Computed values

Q: What does DFT-PBEsol give for Al2RhNi in #225?
A: The crystallographic density Dx is 7.12 g/cm^3, the formation energy with respect to competing phases is 56 meV/atom and the electronic density of states at the Fermi level N(EF) is 0.61 per eV per atom.

Task: estimate the r2SCAN+rVV10 result for GaMg3AgTe5 in #21.
Answer: crystallographic density Dx 4.60 g/cm^3, formation energy with respect to competing phases 22 meV/atom and atomization energy per atom 3.13 eV/atom

Task: estimate the DFT-PBEsol result for layered alpha-AlLiO2.
Answer: crystallographic density Dx 3.40 g/cm^3 and formation energy with respect to competing phases -94 meV/atom
Experimentally, it has a density of 3.401 g/cm³ (α).

Task: estimate the DFT-r2SCAN result for Mo2Ga3Y3O12 in #230.
Answer: crystallographic density Dx 5.85 g/cm^3, formation energy with respect to competing phases 70 meV/atom and atomization energy per atom 6.01 eV/atom

Q: What does DFT-r2SCAN give for LiScNbAl in F-43m?
A: The crystallographic density Dx is 4.05 g/cm^3, the formation energy with respect to competing phases is 267 meV/atom, the atomization energy per atom is 3.91 eV/atom and the electronic density of states at the Fermi level N(EF) is 0.64 per eV per atom.

Q: What does DFT-r2SCAN give for Zn2Ge2AsP3 in #5?
A: The crystallographic density Dx is 4.49 g/cm^3, the formation energy with respect to competing phases is 4 meV/atom and the atomization energy per atom is 3.24 eV/atom.

Task: estimate the DFT-PBEsol result for SnFe2AgSe6 in #2.
Answer: crystallographic density Dx 7.38 g/cm^3 and electronic density of states at the Fermi level N(EF) 0.37 per eV per atom

Q: What does DFT (LDA) give for ScLa5 in #63?
A: The crystallographic density Dx is 6.72 g/cm^3, the formation energy with respect to competing phases is 25 meV/atom and the electronic density of states at the Fermi level N(EF) is 1.38 per eV per atom.

Task: estimate the r2SCAN+rVV10 result for CaTe3 in #123.
Answer: crystallographic density Dx 5.44 g/cm^3, formation energy with respect to competing phases 74 meV/atom, atomization energy per atom 3.32 eV/atom and electronic density of states at the Fermi level N(EF) 0.29 per eV per atom

Task: estimate the DFT-r2SCAN result for Cu2TiO3 in C2/m.
Answer: crystallographic density Dx 5.38 g/cm^3 and atomization energy per atom 5.34 eV/atom

Q: What does DFT-r2SCAN give for Pt6Ir2WNb3 in #25?
A: The crystallographic density Dx is 18.04 g/cm^3 and the electronic density of states at the Fermi level N(EF) is 0.519 per eV per atom.

Q: What does DFT-r2SCAN give for Fe8Co2Ge in C2/m?
A: The crystallographic density Dx is 8.17 g/cm^3, the formation energy with respect to competing phases is 53 meV/atom, the atomization energy per atom is 4.67 eV/atom and the electronic density of states at the Fermi level N(EF) is 0.49 per eV per atom.

Q: What does DFT-r2SCAN give for Cu3Be8Zn in R3m?
A: The crystallographic density Dx is 5.02 g/cm^3, the formation energy with respect to competing phases is -11 meV/atom, the atomization energy per atom is 3.76 eV/atom and the electronic density of states at the Fermi level N(EF) is 0.11 per eV per atom.

Task: estimate the DFT-r2SCAN result for AlNiCoSi in #216.
Answer: crystallographic density Dx 6.50 g/cm^3, formation energy with respect to competing phases 106 meV/atom, atomization energy per atom 4.88 eV/atom and electronic density of states at the Fermi level N(EF) 0.47 per eV per atom

Q: What does r2SCAN+rVV10 give for RaO in F-43m?
A: The crystallographic density Dx is 7.17 g/cm^3, the formation energy with respect to competing phases is 116 meV/atom and the atomization energy per atom is 4.75 eV/atom.

Q: What does DFT-r2SCAN give for Zr33Pt8N30 in #2?
A: The crystallographic density Dx is 9.06 g/cm^3, the atomization energy per atom is 7.05 eV/atom and the electronic density of states at the Fermi level N(EF) is 0.23 per eV per atom.